Calculated properties

hydroxylated (111)-oriented slab of bixbyite In2O3 with 3.4 bridged OH groups per nm², surface In atom (bonded to 5 O, and to N of the adsorbate; 1.6 Å below the adsorbate-free surface's top heavy atom) beside the adsorbed product of the step O-H* + ZrCp(NMe2)3 → O-Zr(C5H5)(NMe2)2* + HNMe2, coverage 0.56 × 10¹⁴ cm⁻² by HSE06 ΔSCF on r2SCAN+rVV10 geometries (remark: its lab check passed, but had no case like this; its calibration, in a metal, may not carry over; the product may have lower forms) → In 3d5/2 binding energy (referenced to the vacuum level of the adsorbate-free surface, calibrated to one measured line) 448.47 eV